LDA+U+SOC predicts that cubic perovskite RbUO3 has a magnetic moment of 0.12 μB/atom.